Calculated properties

BaRh2Bi2 (space group P21/m)
functional: r2SCAN+rVV10
imaginary part of the dielectric constant due to interband transitions at 0.5 eV: 61
imaginary part of the dielectric constant due to interband transitions at 0.75 eV: 47
imaginary part of the dielectric constant due to interband transitions at 1 eV: 33
imaginary part of the dielectric constant due to interband transitions at 1.25 eV: 26
imaginary part of the dielectric constant due to interband transitions at 1.5 eV: 19
imaginary part of the dielectric constant due to interband transitions at 2 eV: 12

weberite GaMnNa2F7
functional: r2SCAN+U
paramagnetic Curie–Weiss temperature: -20 K